Computed values

According to PBEsol (partly with r²SCAN force constants) + T-matrix and Boltzmann transport, an iodine-for-carbon substitution in 3C-SiC (F-43m) (charge +3, no free-carrier scattering, 1e20 defects/cm³) (remark: the same calculation in r2SCAN missed its lab check on dopants that give free carriers; the defect's scattering is probably a little low; from a small supercell, whose images affect the defect strongly) has an average phonon-defect scattering rate at 2 THz due to force-constant changes only of 0.14 ns⁻¹, an average phonon-defect scattering rate at 3 THz due to force-constant changes only of 0.82 ns⁻¹, an average phonon-defect scattering rate at 4 THz due to force-constant changes only of 3.3 ns⁻¹, an average phonon-defect scattering rate at 6 THz due to force-constant changes only of 79 ns⁻¹, an average phonon-defect scattering rate at 8 THz due to force-constant changes only of 170 ns⁻¹ and an average phonon-defect scattering rate at 12 THz due to force-constant changes only of 92 ns⁻¹.